## Zr8NO2 (P-3m1)
SevenNet-0 (machine-learned potential) results
lowest ω<sub>opt</sub>(Γ) (< 0 if imaginary): 37.64 cm^-1

## cesium zinc arsenide CsZnAs (P-6m2)
PET-OMat-S (machine-learned potential) results
lowest ω<sub>opt</sub>(Γ) (< 0 if imaginary): 51.22 cm^-1

## scandium silver telluride Sc<sub>6</sub>AgTe<sub>2</sub> (P-62m)
PET-OMat-S (machine-learned potential) results
lowest ω<sub>opt</sub>(Γ) (< 0 if imaginary): 74.41 cm^-1

## Ag2Al7 (P-31m)
SevenNet-0 (machine-learned potential) results
lowest ω<sub>opt</sub>(Γ) (< 0 if imaginary): 42.78 cm^-1

## Al<sub>2</sub>AsSb (P3m1)
PET-OMat-S+D3(BJ) (machine-learned potential) results
lowest ω<sub>opt</sub>(Γ) (< 0 if imaginary): 38.37 cm^-1

## CaMnCl4 (P2/m)
rVV10 results
lowest ω<sub>opt</sub>(Γ) (< 0 if imaginary): 69.99 cm^-1

## Al<sub>5</sub>P<sub>2</sub>AsSb<sub>2</sub> (R3m)
DFT-PBEsol results
lowest ω<sub>opt</sub>(Γ) (< 0 if imaginary): 39.01 cm^-1

## strontium aluminum telluride SrAl<sub>2</sub>Te<sub>4</sub> (P4/nbm)
PET-OMat-S (machine-learned potential) results
lowest ω<sub>opt</sub>(Γ) (< 0 if imaginary): 38.28 cm^-1

## hafnium titanium telluride Hf<sub>2</sub>TiTe<sub>6</sub> (C2/m)
rVV10 results
lowest ω<sub>opt</sub>(Γ) (< 0 if imaginary): 41.68 cm^-1

## intermetallic Ni<sub>3</sub>In<sub>4</sub> (C2/m)
MACE-MPA-0 (machine-learned potential) results
lowest ω<sub>opt</sub>(Γ) (< 0 if imaginary): 65.45 cm^-1

## CdZn3Se2Te2 (Cm)
MACE-MPA-0 (machine-learned potential) results
lowest ω<sub>opt</sub>(Γ) (< 0 if imaginary): 40.93 cm^-1

## Hf<sub>8</sub>C<sub>2</sub>N<sub>3</sub> (C2/m)
DFT-PBEsol results
lowest ω<sub>opt</sub>(Γ) (< 0 if imaginary): 85.71 cm^-1

## zirconium nickel silicide ZrNiSi (P6<sub>3</sub>mc)
SevenNet-l3i5 (machine-learned potential) results
remark: doubtful: it relaxed to a cell whose proportions differ from the given one's by over 8%
lowest ω<sub>opt</sub>(Γ) (< 0 if imaginary): 45.00 cm^-1

## vanadium hafnium tantalum oxide VHfTaO<sub>6</sub> (P4<sub>2</sub>nm)
DFT-PBEsol results
lowest ω<sub>opt</sub>(Γ) (< 0 if imaginary): 57.60 cm^-1

## BaZn3Ga (I4mm)
PET-MAD-S 1.6 (machine-learned potential) results
lowest ω<sub>opt</sub>(Γ) (< 0 if imaginary): 55.81 cm^-1

## yttrium iron fluoride YFeF<sub>6</sub> (C2/m)
SevenNet-0 (machine-learned potential) results
lowest ω<sub>opt</sub>(Γ) (< 0 if imaginary): 66.38 cm^-1

## cesium cobalt phosphide CsCo<sub>2</sub>P<sub>2</sub> (I4/mmm)
DFT-PBEsol results
lowest ω<sub>opt</sub>(Γ) (< 0 if imaginary): 75.63 cm^-1

## BaBiS<sub>2</sub>F (P4/nmm)
DFT-PBEsol results
lowest ω<sub>opt</sub>(Γ) (< 0 if imaginary): -96.78 cm^-1

## Li<sub>2</sub>YO<sub>6</sub>I (R-3)
SevenNet-l3i5 (machine-learned potential) results
lowest ω<sub>opt</sub>(Γ) (< 0 if imaginary): 153.9 cm^-1

## YAuAgIn (F-43m)
DFT-PBEsol results
lowest ω<sub>opt</sub>(Γ) (< 0 if imaginary): 79.36 cm^-1

## intermetallic Ag<sub>2</sub>CuAl<sub>4</sub> (Imm2)
PET-OMat-S (machine-learned potential) results
lowest ω<sub>opt</sub>(Γ) (< 0 if imaginary): 51.12 cm^-1

## Rb2TiBr4I2 (C2/m)
DFT-PBEsol results
lowest ω<sub>opt</sub>(Γ) (< 0 if imaginary): 12.26 cm^-1

## intermetallic Sr<sub>2</sub>Ca<sub>2</sub>Mg (I4/mmm)
DFT-PBEsol results
lowest ω<sub>opt</sub>(Γ) (< 0 if imaginary): 69.29 cm^-1

## bismuth indium selenide Bi<sub>3</sub>InSe<sub>6</sub> (Cmc2<sub>1</sub>)
DFT-PBEsol results
lowest ω<sub>opt</sub>(Γ) (< 0 if imaginary): 23.31 cm^-1

## titanium nickel germanide Ti<sub>4</sub>NiGe<sub>3</sub> (I4/mcm)
DFT-r2SCAN results
remark: doubtful
lowest ω<sub>opt</sub>(Γ) (< 0 if imaginary): 82.76 cm^-1

## intermetallic Sc<sub>3</sub>RuPd<sub>2</sub> (P4/mmm)
DFT-PBEsol results
lowest ω<sub>opt</sub>(Γ) (< 0 if imaginary): 82.18 cm^-1

## Pt2Pd4In (C2/m)
DFT-PBEsol results
lowest ω<sub>opt</sub>(Γ) (< 0 if imaginary): 90.71 cm^-1

## LaY<sub>2</sub>RhPd<sub>2</sub>Sn<sub>3</sub> (Amm2)
PET-OMat-S (machine-learned potential) results
lowest ω<sub>opt</sub>(Γ) (< 0 if imaginary): 87.33 cm^-1

## intermetallic La<sub>4</sub>Ag<sub>3</sub>Cu (P4/mmm)
PET-OMAD-S (machine-learned potential) results
lowest ω<sub>opt</sub>(Γ) (< 0 if imaginary): 32.66 cm^-1

## manganese zirconium germanide Mn<sub>2</sub>ZrGe<sub>2</sub> (I4/mmm)
PET-OMat-S (machine-learned potential) results
lowest ω<sub>opt</sub>(Γ) (< 0 if imaginary): 120.6 cm^-1

## MnFe2Ni3 (C2/m)
DFT-PBEsol results
remark: doubtful
lowest ω<sub>opt</sub>(Γ) (< 0 if imaginary): 137.3 cm^-1

## Cd<sub>2</sub>Zn<sub>2</sub>Se<sub>3</sub>Te (R3m)
DFT-PBEsol results
lowest ω<sub>opt</sub>(Γ) (< 0 if imaginary): 28.95 cm^-1